Calculations on RhSe [P6_3/mmc] with DFT-r2SCAN yield an elastic shear modulus of 29 GPa and an elastic modulus of 83 GPa.
Calculations on WCoSr2O6 [P2_1/c] with r²SCAN+U yield an elastic shear modulus of 64 GPa and an elastic modulus of 168 GPa.
With r²SCAN+rVV10, we obtain for CdCl2-type NiO2 an elastic shear modulus of 51 GPa and an elastic modulus of 129 GPa.
Calculations on Mn4Pt [C2/m] with DFT-r2SCAN yield an elastic shear modulus of 61 GPa and an elastic modulus of 154 GPa.